Computed values

Calculations on Pb8O3(B2O5)(BO3)2 (Aea2) with HSE06 hybrid DFT yield a calculated band-gap energy of 3.6 eV.